Calculated properties

We ran harmonic transition-state theory on r2SCAN+rVV10//rev-vdW-DF2 on CCHCHCC(C)O* dissociation into CHCHCC(C)O* and C* on Ir(211) (remark: the same calculation in rev-vdW-DF2 missed its lab check on barriers) and found that its log10(k_1/s⁻¹), forward step, T = 200 °C is 1.1, its log10(k_1/s⁻¹), forward step, T = 300 °C is 3.3, its log10(k_1/s⁻¹), forward step, T = 400 °C is 4.8 and its log10 of the reverse reaction rate per site in s⁻¹ at unit coverages and 300 °C is 1.9.

When the homogeneous gas-phase protolytic reaction between BBr3 and CH3OH producing BBr2OCH3 and HBr is calculated with transition-state theory with Eckart tunneling on ωB97M-V//ωB97X-D3(BJ) (remark: this method missed its lab check on rates), the log₁₀[k_∞(100 °C)/(cm³ molec⁻¹ s⁻¹)] is -15.3, the log₁₀[k_∞(200 °C)/(cm³ molec⁻¹ s⁻¹)] is -15.1, the log₁₀[k_∞(300 °C)/(cm³ molec⁻¹ s⁻¹)] is -14.9 and the log₁₀[k_∞(400 °C)/(cm³ molec⁻¹ s⁻¹)] is -14.7.

When the reaction BuPO3H2 → PC4H10O3* + H* (BuPO3H2 = butylphosphonic acid) on amorphous Ta2O5 with 4.7 OH/nm² (lateral cell area: 1.27 nm²) is calculated with optB88-vdW//r2SCAN+rVV10 (remark: not checked against measurements; one patch of a glass that a learned potential made; the slab has a lower form), the ΔE, separated reactants → adsorbed products, annealed surface is -2.60 eV.

When a freestanding 0.68-nm-thick (110)-oriented thin film of MoSi2 (moly disilicide) (I4/mmm) (3-atomic-layer slab, ordered F adsorption on the top side at a coverage of 5.6 × 10¹⁴ atoms/cm², conduction along [1-10] at 300 K) is calculated with RPBE on rescaled r2SCAN geometries (remark: not checked against measurements), the ballistic electrical conductance per unit transverse length is 4.30 G₀/nm, the ballistic conductance per unit cross-sectional area is 0.486 ×10¹⁵ S/m², the per-area ballistic conductance ratio (G/A)/(G/A)_bulk is 4.20, the conductivity relative to bulk at the same constant relaxation time is 2.76 and the ballistic conductance normalized to the clean-film value in the same crystallographic direction is 0.772.

We ran optB88-vdW//rev-vdW-DF2 on SiHF3 adsorbed on Si-terminated NbSi2(10-12) (remark: the same calculation in rev-vdW-DF2 missed its lab check on binding energies; some starts fell apart, so it may be short-lived) and found that its adsorption free energy in the harmonic approximation at 200 °C and 10 Pa is 0.79 eV, its adsorption free energy in the harmonic approximation at 300 °C and 10 Pa is 1.01 eV and its adsorption free energy in the harmonic approximation at 400 °C and 10 Pa is 1.22 eV.

When the electron-induced loss of a singly charged chlorine cation from gas-phase HfCl2Br2 leaving neutral HfClBr2 and 2 free electrons is calculated with r2SCAN-D4//ωB97X-D3(BJ) (remark: not checked against measurements), the thermochemical threshold E_th(0 K) is 18.27 eV.

When S atom loss from gaseous OsS2 to form OsS is calculated with PBE0-D3(BJ)//ωB97X-D3(BJ) (remark: not checked against measurements), the 0 K bond dissociation energy is 4.92 eV.

We ran rev-vdW-DF2//r2SCAN+rVV10 on initially bare Ge(100), with buckled dimers (p(2×2)), after adsorbing 3.1 Br per nm² (1.28 nm² cell) (remark: r2SCAN+rVV10 missed its lab check on level shifts) and found that its ΔE_vac vs. the unmodified surface (referenced to the potential deep in the slab) is 0.75 eV.

We ran CCSD(T)//ωB97X-D3(BJ) on the gas-phase dissociation Al(vinyl) → Al + C2H3 (remark: not checked against measurements) and found that its 0 K bond dissociation energy is 3.42 eV.

We ran HSE06 on a substitutional Rh impurity at the Zr site in monoclinic zirconium(IV) oxide (P21/c) (ground-state configuration in each charge state) (remark: the supercell may bias an open shell's anisotropy; not checked against measurements) and found that its ΔE^f (q = 0, hydrostatic, ΔV/V_0 = -1.5%) is -36 meV, its ΔE^f (q = 0, hydrostatic, ΔV/V_0 = +1.5%) is 47 meV, its change in defect formation energy at -2% biaxial strain in the (001) plane for charge state 0 is -288 meV, its change in defect formation energy at +2% biaxial strain in the (001) plane for charge state 0 is 207 meV, its strain-induced shift in formation energy for charge state q = 0, uniaxial stress along [100], ε = -1% is -8 meV and its strain-induced shift in formation energy for charge state q = 0, uniaxial stress along [100], ε = +1% is 12 meV.

When a short-circuited RuO2(100)/Hf0.5Zr0.5O2(001)/RuO2(100) capacitor with a polar Pca2_1 film and O-terminated electrodes (8 cation planes thick, ordered alloy, rutile RuO2 strained to fit the film, abrupt single-domain model, polarization counted from cubic fluorite, polarized from bottom to top, with one O moved from the film's outermost layer into the electrode at the bottom interface, one per 79 Å², neutral cell, planes counted from the interface that the polarization points away from) is calculated with r2SCAN+rVV10 (remark: not checked against measurements; the film became distorted at an interface), the Fermi-level density of states of cation layer 1 is 0.046 per eV per cation, the Fermi-level density of states of cation layer 2 is 0.0030 per eV per cation, the Fermi-level density of states of cation layer 3 is 0.00030 per eV per cation, the Fermi-level density of states of cation layer 4 is 2.2e-05 per eV per cation, the Fermi-level density of states of cation layer 5 is 1.3e-05 per eV per cation and the Fermi-level density of states of cation layer 6 is 0.00015 per eV per cation.

When gaseous Ru(acnac)2 (acnac: 4-methylamino-3-penten-2-onato) is calculated with PBE0-D3(BJ), the Ru-N bond length (central atom to ligand) is 2.065 Å, the Ru-O bond length (central atom to ligand) is 2.003 Å, the q_IAO of the central Ru is 0.91 e and the net atomic charge of the central ruthenium atom by Bader partitioning is 1.18 e.

When a vacuum-separated Hf0.5Zr0.5O2 (101) slab containing 8 cation planes and constructed from the non-centrosymmetric orthorhombic structure (space group Pca2_1) (polar axis c, Hf and Zr in alternate planes, at -3% biaxial strain, with 1 × (OH⁻ added on the positive face and H⁺ added on the negative face) per 35 Å² cell) is calculated with r2SCAN+rVV10 (remark: not checked against measurements; sensitive to the arrangement of H; the k-mesh can miss a band edge), the bulk-referenced electron affinity (positive polarization face) is 1.79 eV and the electron affinity χ of the negatively poled surface, referenced to the bulk conduction band minimum is 1.79 eV.

We ran r2SCAN-D4/SMD//B3LYP-D4 on OH⁻-mediated Si–Ge bond scission in the SiGe model cluster SiH(SiH3)2-GeH3 in water (3 additional explicit water molecules, 1 M etchant, associative mechanism) (remark: this method missed its lab check; ωB97M-V's barriers for Ge and SiGe are far above those from measured etch rates) and found that its Gibbs free energy barrier at 25 °C (largest rise from the reactants or any preceding minimum) is 59.2 kJ mol⁻¹ and its log₁₀(k_TST/s⁻¹) per bond (25 °C, [etchant] = 1 M) is 2.4.

When RuO4 adsorbed on a full inhibitor layer of trimethoxy(propyl)silane (bound by Si(nPr)(OMe)3 → SiC5H13O2* + CH3O*; 1.7 per nm²) on bare TiN(100) (1.78 nm² cell) is calculated with optB88-vdW//r2SCAN+rVV10 (remark: not checked against measurements), the adsorption energy of the intact molecule, negative when bound is -3.39 eV.

We ran LDA on Mg-doped m-ZrO2 (P21/c), 3.12 cat% Mg, with 1.56% compensating O vacancies (zero stress, one Zr31MgO63 special quasirandom structure (SQS)) (remark: not checked against measurements) and found that its orientationally averaged ε_∞ is 5.21.

We ran r2SCAN on an O atom (bonded to 4 Zn; 2.87 Å from the defect) at an O vacancy holding one H (charge -1; as H on metal; the missing O was bonded to 2 In and 2 Zn; nearest metals Zn at 1.9 Å, In at 2.0 Å, In at 2.5 Å, Zn at 2.8 Å and In at 3.5 Å) in InGaZnO4 (amorphous, quench rate = 270 K/ps) (remark: such values missed their lab check; a learned potential made the glass; metals trap two of the electrons, and in HSE06 such forms are almost never as stable as charge +1; includes a lasting rearrangement of the glass) and found that its oxygen-17 quadrupolar coupling C_Q is 0.58 MHz and its asymmetry parameter of the nuclear quadrupole interaction is 0.83.

When gaseous Rh(C5Me5)(cod) (name: (1,5-cyclooctadiene)(pentamethylcyclopentadienyl)rhodium) is calculated with ωB97X-D3(BJ), the vibrational zero-point energy is 11.135 eV.

When the reaction O-[C4H12NSi]* + Hf(MeCp)2Me2 → O-Hf(MeCp)2Me* + [C4H12NSi]Me (Hf(MeCp)2Me2 = dimethylbis(methylcyclopentadienyl)hafnium) at a full inhibitor layer of bis(dimethylamino)dimethylsilane (bound by SiMe2(NMe2)2 + H* → SiC4H12N* + C2H7N; 2.1 per nm²) on amorphous SiO2 with 4.1 OH per nm² (1.45 nm² cell) is calculated with HSE06-D3(BJ)//r2SCAN+rVV10 (remark: not checked against measurements; a higher saddle may lie on the way; from a constrained structure, not a true saddle; one patch of a glass that a learned potential made; the slab has a lower form), the saddle-point energy relative to the isolated reactants is 1.83 eV and the E_a from the adsorbed state is 2.80 eV.

When the (111) surface plane of RuSi (ruthenium monosilicide) (Pm-3m) (outer planes as cut: Si/Ru/Si/Ru at depths of 0.0/0.8/1.7/2.5 Å) is calculated with optB88-vdW//rev-vdW-DF2 (remark: not checked against measurements), the E_vac − E_F is 5.10 eV.

We ran RPBE on Sn at the Σ3 (111)[1-10] symmetric tilt grain boundary of bcc Mo (one solute per 0.69 nm² of boundary area) (remark: only its sign in r2SCAN was checked against measurements) and found that its Rice-Wang change in cleavage work per impurity atom (negative when embrittling), impurity left in place on cleavage is -1.35 eV.

We ran r2SCAN on rescaled PBEsol geometries on a freestanding 2.96-nm-thick (100)-oriented thin film of CoAl (cobalt monoaluminide) (Pm-3m) (21-atomic-layer slab with two Al-terminated surfaces) (remark: a lower magnetic state may have been missed) and found that its largest local magnetic moment on any atom is 0.74 μB, its min. on-site moment μ_min (negative if antiparallel to μ_max) is -0.01 μB and its Σμ_i over all atoms in the 21-atom cell is 2.53 μB.

We ran DD-PBE0 on HSE06 geometries on a Hf vacancy defect next to an O vacancy defect in m-hafnium(IV) oxide (charge -3, spin 1/2, on the O site with 3 Hf at a mean 2.08 Å, about C1 symmetry, nucleus: Hf with 7 O at 2.05 to 2.25 Å, 3.37 Å from the atom with the most spin) and found that its spin density integrated over the atom's Voronoi cell is 0.009 electrons.

We ran r2SCAN+rVV10 on the reaction Ga(CH3)3(g) → Ga(CH3)2* + CH3* (dissociative adsorption; Ga(CH3)2 goes to the N atom and CH3 to the Ga atom) at two bonded surface atoms (bare Ga and bare N) on clean GaN(10-10) (1.32 nm² cell) and found that its d_Ga-N (new bond, final state) is 1.91 Å and its d_C-Ga (new bond, final state) is 1.97 Å.